{"compound": "SnMg3O4", "space_group": "P-4m2, tetragonal", "method": "optB88-vdW", "remark": "without LO-TO splitting", "highest optical phonon frequency at Γ [cm⁻¹]": 588}
{"compound": "A15 Nb3Ir", "method": "PBEsol", "remark": "without LO-TO splitting", "highest optical phonon frequency at Γ [cm⁻¹]": 295}
{"compound": "Ti2Se", "space_group": "P63/mmc", "system": "on the lattice of Zr2Se", "method": "MACE-MPA-0 (machine-learned potential)", "remark": "without LO-TO splitting", "highest optical phonon frequency at Γ [cm⁻¹]": 153}
{"compound": "LaScNi2Sn2", "space_group": "P-3m1, trigonal", "system": "at p = 1 GPa", "method": "PET-OMAD-S (machine-learned potential)", "remark": "without LO-TO splitting", "highest optical phonon frequency at Γ [cm⁻¹]": 224}
{"compound": "Sr2InO3Cl", "space_group": "P4/nmm, tetragonal", "system": "constrained to the Ba2InO3Cl lattice", "method": "r²SCAN", "remark": "without LO-TO splitting", "highest optical phonon frequency at Γ [cm⁻¹]": 620}
{"compound": "Mg3Cu2In", "space_group": "P4/mmm, tetragonal", "system": "ε_biax = -1.5% in the (001) plane", "method": "r²SCAN", "remark": "doubtful: the k-mesh, or the interpolation on it, may be too coarse; without LO-TO splitting", "highest optical phonon frequency at Γ [cm⁻¹]": 266}
{"compound": "YScAu2Ge2", "space_group": "P3m1, trigonal", "system": "ε_biax = +0.8% in the (0001) plane", "method": "PBEsol", "remark": "without LO-TO splitting", "highest optical phonon frequency at Γ [cm⁻¹]": 233}
{"compound": "SrGaB2O6", "space_group": "R-3", "system": "+1% biaxial strain in the (0001) plane", "method": "PBEsol", "remark": "without LO-TO splitting", "highest optical phonon frequency at Γ [cm⁻¹]": 1210}